Ca1 Cu1 O1 Se1 [Pmmm] | LDA | formation energy: -1.16 eV/atom
Hf2ZrS3Se3, sheet, +2% uniaxial strain along a shortest lattice vector | GGA-PBE | conduction band minimum below the vacuum level: 5.06 eV
Ga1 In3 S4 [Pm] | r²SCAN+D3(BJ) | average volume per atom: 25.0 Å3/atom
As2 C1 Ca3 Ta1 [P$\bar{6}$m2] | GGA-PBEsol | ρ: 4.952 g/cm³ | average nearest-neighbor distance: 2.620 Å | a: 3.655 Å | unit cell dimension c: 13.42 Å | ⟨d$_{NN}$⟩ (Ta site, 3-fold coordination): 2.110 Å